Simulation summary

At the TASK on r2SCAN geometries level, Ga-doped Si (Fd-3m, 7.7×10²⁰ cm⁻³, 1.56 at.% substitutional Ga) (regularly spaced neutral dopants, constrained to the pristine r2SCAN cell, no SO coupling) (remark: the same calculation in HSE06 missed its lab check) shows a calculated change in the band gap (undoped host with as many holes in jellium) of 0.017 eV, an optical effective mass (undoped host with as many holes in jellium) of 0.333 m_e and a unscreened plasma energy (undoped host with as many holes in jellium) of 1.79 eV. According to HSE06 hybrid DFT, the germanium–vacancy pair in diamond (carbon) (total spin moment of 2 μB in the 0 charge state and 1 μB in the -1 charge state) (remark: such values missed their lab check) has a relaxation energy (charge 0, from the geometry of charge -1) of 0.06 eV, a Huang Rhys factor (charge 0, from the geometry of charge -1) of 0.58, an effective phonon energy (charge 0, along the 0/-1 configuration coordinate) of 103 meV, a relaxation energy (charge -1, from the geometry of charge 0) of 0.06 eV, a Huang Rhys factor (charge -1, from the geometry of charge 0) of 0.58 and an effective phonon energy (charge -1, along the 0/-1 configuration coordinate) of 104 meV. According to r2SCAN-D4//PBE0-D3(BJ), the gas-phase reaction Ag(acac) + H2O → Ag(OH) + Hacac (acac: acetylacetonato) (remark: not checked against measurements) has a reaction enthalpy at 298 K of 81.8 kJ/mol. At the LAK on r2SCAN geometries level, a Ga atom (neighbours O at 1.82, 1.84, 1.92 and 2.04 Å; nearest metal Ga at 2.83 Å; 1.94 Å from the defect) at an O vacancy (charge +1; the missing O was bonded to 2 Ga; nearest metals Ga at 1.8 Å, Ga at 1.9 Å, Ga at 2.6 Å, Ga at 3.6 Å and Ga at 3.6 Å) in glassy Ga2O3 (remark: a learned potential made the glass; the structure isn't a minimum in HSE06; this form is never the stable one in HSE06) shows a net s spin on the atom (in its PAW sphere) of 0.011 electrons, a net p spin on the atom (in its PAW sphere) of 0.029 electrons and a net d spin on the atom (in its PAW sphere) of 0.010 electrons. According to HSE06 on r2SCAN geometries, Fe substituting for Ga at the As core of a 30° Shockley partial in GaAs (gallium monoarsenide) (F-43m) (Burgers vector 1/6⟨112⟩, line along ⟨110⟩, glide plane (111), core structure: glide set, with its core atoms paired along the line, one defect per 16.0 Å of line) (remark: the same calculation in r2SCAN missed its lab check in Si; includes the potential of a charged line, which depends on the cell) has a binding energy to the dislocation (positive if they attract, charge -1) of 0.54 eV. According to r2SCAN+rVV10//rev-vdW-DF2, HF adsorbate on RuAl(100), Al-terminated (remark: the same calculation in rev-vdW-DF2 missed its lab check; some starts fell apart, so it may be short-lived) has an adsorption energy (negative if bound) of -0.34 eV. According to r2SCAN+rVV10, HfCl4 adsorbed on a full inhibitor layer of methanesulfonic acid (bound by MeSO3H + OH* → CH3SO3* + H2O; 4.2 per nm²) on amorphous HfO2 with 6.7 OH per nm² (1.19 nm² cell) (remark: one patch of a glass that a learned potential made) has a net Bader charge of the adsorbed molecule of -0.07 e. At the B2GP-PLYP-D3(BJ)//ωB97X-D3(BJ) level, the dipolar dissociation (DD) channel e⁻ + AlCl2(SH) → [SH]⁻ + [AlCl2]⁺ + e⁻ (gas phase) (remark: not checked against measurements) shows a thermochemical threshold energy at 0 K of 9.56 eV. According to ωB97M-V/SMD//B3LYP-D4 with no outer waters, [GeCl5(H2O)]⁻(aq) (octahedral, spin multiplicity 1) has an intrinsic atomic orbital charge on Ge of 1.00 e, a mean intrinsic atomic orbital charge per Cl ligand of -0.44 e, an intrinsic atomic orbital charge on the water ligand of 0.19 e and an intrinsic atomic orbital charge on the most positive H of 0.433 e. According to r2SCAN+rVV10 with HSE06 band edges, Si on Mo's site in 2H-MoTe2 (P63/mmc) (remark: a charge may not be stable) has a highest stable charge of 2 e and a lowest stable charge of -2 e. According to optB88-vdW//rev-vdW-DF2, the reaction CH3C(CH2)C(CH3)CH2O* + O* → CH3C(CH2)C(CH3)CHO* + OH* on Ru(10-15) (remark: not checked against measurements) has a reaction energy (each species adsorbed separately) of -0.32 eV. At the PBE0-D3(BJ) level, the gas-phase reaction TaBr5 + HF → TaFBr4 + HBr (remark: not checked against measurements; the reactants first form a complex; the barrier from the reactants' complex may be much higher) shows an activation enthalpy at 298 K (one step, from separated reactants) of 0.9 kJ/mol and an activation entropy at 298 K and 1 bar (one step, from separated reactants) of -138 J/(mol K). At the DFT-LDA level, Al0.75Sc0.25N (wurtzite), In content 4.17% of cation sites (stress-free, Al34Sc12In2N48 SQS supercell, one configuration) (remark: not checked against measurements) shows a lattice constant a of 3.214 Å and a lattice constant c of 4.991 Å. According to r2SCAN meta-GGA, a substitutional copper atom in Mo (molybdenum) (Im-3m) has a relaxation volume (216-site supercell) of -3.3 Å³, a distance from the defect atom to the nearest Mo atom of 2.75 Å and a Bader charge of the Cu defect atom of -0.35 e. According to DFT (PBEsol), the band of the symmetric Si-C stretch of CH3 bonded to Si (one mode per cell) at the reacting site after the step O-H* + SiMe3(NMe2) → O-SiMe3* + HNMe2 on hydroxylated MgO(111), with 13.1 bridging OH per nm² (0.9 nm² cell) (remark: the product may have lower forms) has a mean length of the stretching bonds of 1.895 Å. According to PBE0-D3(BJ)//ωB97X-D3(BJ), the gas-phase dissociation Ru(O2CH)2 → Ru(O2CH) + O2CH (remark: not checked against measurements) has a bond dissociation energy at 0 K of 4.38 eV. According to r2SCAN+rVV10, a supported Ta_4 cluster on a single layer of MoS2 (unreacted on the surface) (remark: this method missed its lab check; rests on an intact structure that is metastable against reacting with the surface) has an energy of the heaped or upright form less the flat-lying form of -1.41 eV. According to PBE0-D3(BJ)//ωB97X-D3(BJ), the reactant complex of the gas-phase reaction Ru(C2H5)Cp(CO)2 + Si(OH)4 → Ru(OSi(OH)3)(C2H5)(CO)2 + CpH (singlet; second reactant: a molecular model of a silanol, in a model with no Si-H; surface modeled: silica) (remark: not checked against measurements) has an enthalpy at 298 K relative to the separated reactants of -26.7 kJ/mol. According to harmonic transition-state theory on r2SCAN+rVV10//rev-vdW-DF2, the reaction Mo(HCl)(NH)Cl2* → Mo(NH)Cl2* + HCl* on Mo/N-terminated β-Mo2N(001) (remark: the same calculation in rev-vdW-DF2 missed its lab check on barriers) has a log10 of the forward rate constant in s⁻¹ (200 °C) of 9.6, a log10 of the forward rate constant in s⁻¹ (300 °C) of 10.3, a log10 of the forward rate constant in s⁻¹ (400 °C) of 10.8 and a log10 of the backward rate constant in s⁻¹ (300 °C, per site at unit coverages) of 8.4. According to CCSD(T)//ωB97X-D3(BJ), the reaction Si2H5(g) + e⁻ → SiH2⁻(g) + SiH3(g) (remark: not checked against measurements) has a thermochemical threshold energy at 0 K of 1.32 eV. According to PBE0-D3(BJ)//ωB97X-D3(BJ), the gas-phase oxidative addition Rh(C2H4)Cp + HCl → RhH(C2H4)CpCl (remark: the same calculation in ωB97M-V missed its lab check on transition metals' reaction enthalpies) has a reaction enthalpy at 298 K of -132.0 kJ/mol. According to DFT-LDA, tetragonal (P42/nmc) Hf0.5Zr0.5O2:Zn with Zn at a cation-site fraction of 3.12% and compensating V_O at an O-site fraction of 1.56% (film constrained in plane to the (111) net of the polar phase, biaxially strained by -2%, own lowest-energy orientation, alloy modeled by one Zr16Hf15ZnO63 SQS) (remark: the same calculation in r2SCAN+rVV10 missed its lab check; the tetragonal cell is distorted, and is tetragonal only on average) has a mean static permittivity (at fixed strain) of 33.6, a static permittivity normal to the film (at fixed strain, with its fourfold axis at about 55° to the film's normal) of 39.6, a lowest principal static permittivity (at fixed strain) of 19.3, a middle principal static permittivity (at fixed strain) of 34.8 and a highest principal static permittivity (at fixed strain) of 46.7. According to RPBE + transition-state theory with a kT/h prefactor, a Si dangling bond with three Si back-bonds in the near-interface region of Si(001) covered by Si2N2O (1.0 Å into the Si from interface 2, total charge 0, reaction: Si-H + HF → Si-F + H2) (remark: one path at one site in one model; the bonds that change differ from those named; not checked against measurements) has a log10 of the zero-point-corrected forward rate per second (at 125 °C) of -4.0, a log10 of the zero-point-corrected forward rate per second (at 400 °C) of 3.2, a log10 of the zero-point-corrected reverse rate per second (at 125 °C) of -11.5 and a log10 of the zero-point-corrected reverse rate per second (at 400 °C) of -1.3. According to ωB97M-V//PBE0-D3(BJ), the gas-phase reaction InMe2Cl + HF → InMe2F + HCl (remark: not checked against measurements) has a reaction enthalpy at 298 K of 47.1 kJ/mol, a Gibbs energy of reaction at 298 K and 1 bar of 45 kJ/mol, a Gibbs energy of reaction at 500 K and 1 bar of 43 kJ/mol and a Gibbs energy of reaction at 700 K and 1 bar of 42 kJ/mol. According to PBE0-D3(BJ), the gas-phase reaction Si(NHEt)(NMe2)3 → Si(NH2)(NMe2)3 + C2H4 (remark: not checked against measurements) has an activation enthalpy at 298 K (one step) of 282.4 kJ/mol and an activation entropy at 298 K and 1 bar (one step) of 0 J/(mol K). At the r2SCAN meta-GGA level, B32 LiZn (remark: not checked against measurements) shows a squared Drude plasma energy of 65.1 eV². According to PBEsol on HSE06 geometries, a zinc vacancy paired with copper substituting for zinc in wurtzite zinc monoxide (P63mc) (charge -1, spin 1, about Cs symmetry, nucleus: Cu with 4 O at 1.82 to 1.93 Å, part of the defect and with the most spin) has a net spin on the atom (in its Voronoi cell) of 0.778 electrons. According to PBE0-D3(BJ)//ωB97X-D3(BJ), gaseous BN (name: boron mononitride) (remark: the singlet is spin-contaminated, so the true gap is probably about twice this) has an electronic energy of the singlet relative to the triplet of 0.16 eV. According to ωB97M-V//ωB97X-D3(BJ), the dissociative (e,2e) reaction of gas-phase SiF3I leading to neutral SiF3 and the I⁺ ion (remark: not checked against measurements) has a thermochemical threshold energy at 0 K of 13.71 eV. At the transition-state theory on rev-vdW-DF2//r2SCAN+rVV10 (no better than guessing on published processes) level, the initial uptake of bis(ethylcyclopentadienyl)ruthenium with no inhibitor on clean Ru(0001) surface versus an a-TiO2 surface with 4.1 OH groups per nm² (p_precursor = 10 Pa) (remark: this method missed its lab check on sticking probabilities; first steps on ideal surfaces, not a film's selectivity; one patch of a glass that a learned potential made; this approach missed its lab check on selectivity; uptake on Ru(0001) may be too high) shows a log10 of the uptake rate on Ru(0001) over that on TiO2 (150 °C) of 14.1, a log10 of the uptake rate on Ru(0001) over that on TiO2 (250 °C) of 11.6 and a log10 of the uptake rate on Ru(0001) over that on TiO2 (350 °C) of 10.2. According to ωB97X-D3(BJ), gaseous PH (name: phosphorus monohydride) has a zero-point energy of 0.149 eV and a harmonic wavenumber of 2409 cm-1. At the r2SCAN+rVV10 level, wz-AlN containing compensating V_cation (2.08% of cation sites) and V_N (2.08% of N sites) (Al47N47 cell at its equilibrium lattice parameters) shows a density of 3.186 g/cm³, an effective polar phonon frequency (perpendicular to c) of 668 cm-1 and an effective polar phonon frequency (along c) of 559 cm-1.